DFT results

Formula; Symmetry; System; Functional; Remark; Result; measured
Ta2Ti3NbW8Cr2; Pm; -; DFT-r2SCAN; -; "density 14.33 g/cm³; mean distance to the nearest neighbour 2.642 Å; lattice constant a 7.668 Å; lattice constant b 4.483 Å; lattice constant c 7.781 Å; β of the conventional cell 109.7 °"; -
RhAuCuZn; F-43m; (110) surface, 8.5 Å film; HSE12s; -; calculated band gap 0.00 eV; -
Sn5Ge5Si2; Cm; -; r2SCAN+SOC; -; density of states within about 0.4 eV of the Fermi level 0.066 states/eV per atom; -
Y2Pd3RhGe4; C222; Pt substituting for Pd (4-fold site), 1 in 9; DFT-r2SCAN; -; density of states within about 0.4 eV of the Fermi level 0.460 states/eV per atom; -
Bi2AcLi3; P-3m1; -; DFT-HSE06; -; "lattice constant a 4.781 Å; lattice constant c 7.782 Å; density 7.177 g/cm³; mean distance to the nearest neighbour 2.975 Å; shortest distance between two atoms 2.860 Å"; -
Pb6Se5Te; Pmmm; bromine on the selenium site (site 2 of 3), 1/20 substitution; DFT-r2SCAN; doubtful: the k-mesh, or the interpolation on it, may be too coarse; substitution energy -0.29 eV; -
Sc2Hf2CoIrCu2; P-4m2; -; DFT (LDA); -; density of states within about 0.4 eV of the Fermi level 0.736 states/eV per atom; -
AlHf3N2; P6_3/mmc; germanium on the aluminum site, 1/8 substitution; DFT-r2SCAN; -; "lattice constant a 3.169 Å; lattice constant c 19.58 Å; mean distance from the doped site to its 12 nearest neighbours 3.023 Å; change in volume per atom -0.369 %"; -
NiRu3W2; P1; -; DFT-r2SCAN; -; "lattice constant a 2.721 Å; lattice constant b 4.679 Å; lattice constant c 7.125 Å; density 14.47 g/cm³; mean distance to the nearest neighbour 2.623 Å; mean distance from Ni to its 12 nearest neighbours 2.695 Å"; -
MgLa2FeO6; R-3; neutral O interstitial, 40-atom cell; BEEF-vdW; -; "density of states within about 0.4 eV of the Fermi level 0.312 states/eV per atom; spin polarisation near the Fermi level -99.83 %; net spin moment of the cell 8 μB; largest spin moment on one atom 1.742 μB"; -
ordered Ge0.8Si0.2; Cm; phosphorus on the silicon site (site 2 of 2), 1/6 substitution; DFT-HSE06; -; "calculated widest gap near the Fermi level 0.802 eV; calculated gap between filled and empty levels 0.000 eV"; undoped Ge0.8Si0.2 (alloy, Fd-3m): band gap 0.86 eV (single crystal)
nickel monosilicide (NiSi); -; film, in (001) orientation,, roughly 8 Å in thickness, outermost Ni sites occupied by Pt; DFT-PBEsol; -; "mean distance to the nearest neighbour 2.289 Å; height between the outermost atoms 7.571 Å; distance from a replaced site to the nearest atom of the rest of the film 2.386 Å"; -
ordered YSc1.5In0.5N3; P2/m; neutral missing nitrogen atom (next to 1 In, 3 Sc and 2 Y), 24-atom supercell, referenced to the pure elements; DFT-r2SCAN; -; formation energy 3.27 eV; -
TaSn2S6; C2/m; -; r2SCAN+D3(BJ); -; "lattice constant a 19.34 Å; lattice constant b 3.550 Å; lattice constant c 5.860 Å; density 5.042 g/cm³; mean distance to the nearest neighbour 2.500 Å; β of the conventional cell 90.80 °"; -
MoV2Si; Ama2; (110) surface plane, 5.8 Å thick; DFT-r2SCAN; -; density of states within about 0.2 eV of the Fermi level 1.077 states/eV per atom; -
β-tungsten silicide; -; thallium on the silicon site, 1/18 substitution; MACE-MPA-0 (machine-learned potential); -; substitution energy 4.42 eV; -